Calculated properties

PBEsol predicts that AlAs6Ga2In3 (space group P3m1) has a density of 5.217 g/cm3, an average nearest-neighbor distance ⟨dNN⟩ of 2.514 angstrom, an a-axis length of 4.143 angstrom, a lattice parameter c of 20.56 angstrom and an average As-site bond length (4 nearest neighbors) of 2.550 angstrom. r2SCAN predicts that aluminum arsenide (AlAs) ((110)-plane biaxial strain: -0.8%) has a density of 3.743 g/cm3, an average nearest-neighbor distance ⟨dNN⟩ of 2.445 angstrom, a shortest bond length from Al to its first coordination sphere of 2.445 angstrom, a maximum distance from Al to its first-shell neighbors of 2.453 angstrom and an out-of-plane strain normal to (110) of 0.481 %. Experiment gives unstrained AlAs (F-43m) a density of 3.7 g/cm³. PBEsol predicts that Sn2Co (space group I4/mcm) has a density of 9.249 g/cm3, an average nearest-neighbor distance ⟨dNN⟩ of 2.702 angstrom, an a-axis length of 6.274 angstrom, a lattice parameter c of 5.407 angstrom and an average Sn-site bond length (15 nearest neighbors) of 3.121 angstrom. As measured, Sn2Co (I4/mcm) has a = 6.361, c = 5.45 Å (tetragonal). r2SCAN gives AgCsMoS4 (space group F-43m) a density of 2.512 g/cm3, an average nearest-neighbor distance ⟨dNN⟩ of 2.546 angstrom, an a-axis length of 10.71 angstrom and an average Ag-site bond length (4 nearest neighbors) of 2.460 angstrom. PBE+D3(BJ) predicts that ordered ZrS0.5Se1.5 (space group P3m1) has a density of 5.265 g/cm3, an average nearest-neighbor distance ⟨dNN⟩ of 2.642 angstrom, an a-axis length of 3.714 angstrom, a lattice parameter c of 11.92 angstrom and an average Zr-site bond length (6 nearest neighbors) of 2.654 angstrom. PBEsol gives BaO6PbTi2 (space group P4/mmm) a density of 7.207 g/cm3, an average nearest-neighbor distance ⟨dNN⟩ of 2.132 angstrom, an a-axis length of 3.956 angstrom, a lattice parameter c of 7.896 angstrom and an average Ti-site bond length (6 nearest neighbors) of 1.977 angstrom. PBEsol gives Ru2Zn3 (space group P4132) a density of 9.448 g/cm3, an average nearest-neighbor distance ⟨dNN⟩ of 2.576 angstrom, an a-axis length of 6.542 angstrom and an average Zn-site bond length (12 nearest neighbors) of 2.740 angstrom. PBEsol predicts that ScLaO3 (space group R32) has a density of 5.459 g/cm3, an average nearest-neighbor distance ⟨dNN⟩ of 2.179 angstrom, an a-axis length of 5.824 angstrom, a lattice parameter c of 14.41 angstrom and an average La-site bond length (6 nearest neighbors) of 2.418 angstrom. As measured, ScLaO3 (perovskite, Pnma) has a density of 5.786 g/cm³ (from unit-cell volume). PBE predicts that Na3Bi2PS6 (space group P-3m1) has a density of 4.343 g/cm3, an average nearest-neighbor distance ⟨dNN⟩ of 2.790 angstrom, an a-axis length of 3.932 angstrom, a lattice parameter c of 20.29 angstrom and an average Na-site bond length (6 nearest neighbors) of 2.920 angstrom. PBEsol gives ordered Ge0.5Si0.5C (space group P3m1) a density of 4.622 g/cm3, an average nearest-neighbor distance ⟨dNN⟩ of 1.918 angstrom, an a-axis length of 3.160 angstrom, a lattice parameter c of 10.36 angstrom and an average Ge-site bond length (4 nearest neighbors) of 1.961 angstrom. PBE predicts that Al8S3Se2Te3 (space group P4mm) has a density of 3.418 g/cm3, an average nearest-neighbor distance ⟨dNN⟩ of 2.683 angstrom, an a-axis length of 3.393 angstrom, a lattice parameter c of 36.00 angstrom and an average distance from the Al site to its first coordination shell of 3.264 angstrom. PBEsol gives AgNaSe (space group Pmmm) (at 15 GPa) a density of 5.529 g/cm3, an average nearest-neighbor distance ⟨dNN⟩ of 2.490 angstrom and an average Na-site bond length (2 nearest neighbors) of 2.474 angstrom.